Gd3CBr5 (No. 2), 155Gd Mössbauer spectrum
functional: r²SCAN+rVV10
site-averaged isomer shift δIS (rel. to SmPd3 source): 0.63 mm/s

Cu6AuZn5 (No. 71)
functional: r2SCAN meta-GGA
bulk modulus: 140 GPa